Formula; Symmetry; Method; Volume per atom [Å3/atom]
Hf2ZrSnSe8; P2/m; vdW-DF-C09; 25.0